DFT results

Calculations on 119Sn Mössbauer spectroscopy of LuIrSn [No. 189] with DFT-r2SCAN yield a Sn isomer shift relative to CaSnO<sub>3</sub> or SnO<sub>2</sub> of 1.57 mm/s, a nuclear quadrupole splitting of Sn of -0.56 mm/s, a V<sub>zz</sub>(Sn) of 6.33 ×10²¹ V/m² and a η of the EFG at Sn of 0.65.
Calculations on SrCu<sub>5</sub>As<sub>2</sub> [No. 71] with DFT-r2SCAN yield a wavelength at the reflectance minimum of 620 nm and a reflectivity at the bottom of the spectral dip of 30 %.
Calculations on CoMnRuO6 [P42nm] with r2SCAN+U yield a magnetization M of 0.22 μ_B/atom.
With DFT-r2SCAN, we obtain for K<sub>2</sub>HAsO<sub>4</sub>·6H<sub>2</sub>O [No. 9] a ΔE<sub>f</sub> of -1.26 eV/atom.
Calculations on PaCo<sub>2</sub>SiC [No. 63] with DFT-r2SCAN yield a Pa-6d N(E<sub>F</sub>) per eV per Pa atom of 0.30, a Pa-5f N(E<sub>F</sub>) per eV per Pa atom of 0.90, a Co-3d N(E<sub>F</sub>) per eV per Co atom of 0.66, a Si-3p N(E<sub>F</sub>) per eV per Si atom of 0.18 and a C-2p N(E<sub>F</sub>) per eV per C atom of 0.21.
Calculations on 1T-CoSe<sub>2</sub> with r2SCAN+rVV10 yield an interband part of Im ε(ω) at a photon energy of 0.5 eV of 31, an interband part of Im ε(ω) at a photon energy of 0.75 eV of 26, an interband part of Im ε(ω) at a photon energy of 1 eV of 28, an interband part of Im ε(ω) at a photon energy of 1.25 eV of 24, an interband part of Im ε(ω) at a photon energy of 1.5 eV of 18 and an interband part of Im ε(ω) at a photon energy of 2 eV of 17.
Calculations on SrVHO2 [P4/mmm] with DFT-r2SCAN yield a number of 3d electrons per vanadium atom in filled states of 3.4, an occupied V 3d band center relative to the valence band maximum of -2.47 eV, a number of 2p electrons per oxygen atom in filled states of 5.1, an occupied O 2p band center relative to the valence band maximum of -4.29 eV, a number of 1s electrons per hydrogen atom in filled states of 1.4 and an occupied H 1s band center relative to the valence band maximum of -4.82 eV.
With r2SCAN+U, we obtain for PuAm<sub>6</sub>O<sub>12</sub> [No. 148] a nearest-neighbour Pu–O distance of 2.23 Å and a nearest-neighbour Am–O distance of 2.27 Å.